* 2H-MoSe2, manganese incorporated on the molybdenum sublattice (Mn_Mo): r2SCAN+rVV10 with HSE06 band edges (remark: such peaks were too low in GaN; this method missed its lab check on levels) vertical emission energy for radiative hole capture by the -1 state 0.81 eV
* Al4AsSb3 in P-43m, #215, rhenium incorporated on the aluminum sublattice (Re_Al), chemically ordered alloy: r2SCAN+rVV10 with HSE06 band edges (remark: such peaks were too low in GaN) emission maximum assuming radiative electron capture by a center of charge +1 0.86 eV
* Al7BN8 in Cm, #8, platinum incorporated on the aluminum sublattice (Pt_Al), ordered alloy, Wyckoff position 4b, coordinated by 4 N at an average distance of 1.90 Å: r2SCAN with HSE06 band edges (remark: such peaks were too low in GaN) vertical emission energy for radiative hole capture by the -1 state 1.73 eV
* zinc-blende ZnSe in F-43m, Bi on Se's site: r2SCAN with HSE06 band edges (remark: such peaks were too low in GaN; this method missed its lab check on levels) vertical emission energy for radiative hole capture by the -1 state 1.01 eV
* MgSe4Zn3 in P-43m, #215, antimony incorporated on the zinc sublattice (Sb_Zn), chemically ordered alloy: r2SCAN with HSE06 band edges (remark: such peaks were too low in GaN) vertical emission energy for radiative hole capture by the 0 state 1.20 eV
* 3R-MoS2 in R3m, Pt on Mo's site: r2SCAN+rVV10 with HSE06 band edges (remark: such peaks were too low in GaN) emission maximum assuming radiative electron capture by a center of charge 0 0.70 eV
* AlAs4In3 in P-43m, #215, iridium incorporated on the aluminum sublattice (Ir_Al), chemically ordered alloy: r2SCAN+rVV10 with HSE06 band edges (remark: such peaks were too low in GaN) vertical emission energy for radiative hole capture by the 0 state 0.56 eV
* 2H-MoTe2, platinum incorporated on the molybdenum sublattice (Pt_Mo): r2SCAN+rVV10 with HSE06 band edges (remark: such peaks were too low in GaN) emission maximum assuming radiative electron capture by a center of charge +1 0.55 eV